r2SCAN+rVV10 run on polar orthorhombic (Pca21) HfO2 with Y on 12.5% of the cation sites and compensating vacancies on 3.12% of the O sites, with the dopants clustered on neighbouring sites, stress-free, Hf28Y4O62 cell, uniform polarization reversal through the tetragonal structure finished: P_s along c (ΔP/2) = 38.2 μC cm⁻², mean anion displacement relative to the cations = 0.414 Å, path-averaged dynamical charge of the anion = -2.01 e